Simulation summary

| Compound | Symmetry | Theory | Result |
|---|---|---|---|
| rhombohedral Hf6O | R-3 | DFT (r2SCAN) | absolute value of eQV_zz/h at the oxygen nucleus 0.070 MHz; highest-frequency O NQR line 0.021 MHz |
| MgZr2Pt2 | P4/mbm | DFT (r2SCAN) | absolute value of eQV_zz/h at the zirconium nucleus 25.2 MHz; highest-frequency Zr NQR line 6.82 MHz |
| hexagonal LaVB4 | P6/mmm | DFT (r2SCAN) | absolute value of eQV_zz/h at the vanadium nucleus 0.894 MHz; highest-frequency V NQR line 0.192 MHz; electric field gradient Vzz at B 0.39 ×10²¹ V/m²; (Vxx − Vyy)/Vzz at the B site 0.00; absolute value of eQV_zz/h at the boron nucleus 0.385 MHz; highest-frequency B NQR line 0.193 MHz |
| tetragonal RbLi2PSe4 | I-42m | r2SCAN+rVV10 | absolute value of eQV_zz/h at the lithium nucleus 0.119 MHz; highest-frequency Li NQR line 0.060 MHz; electric field gradient Vzz at P 0.054 ×10²¹ V/m²; (Vxx − Vyy)/Vzz at the P site 0.00; electric field gradient Vzz at Se 48.3 ×10²¹ V/m²; (Vxx − Vyy)/Vzz at the Se site 0.16 |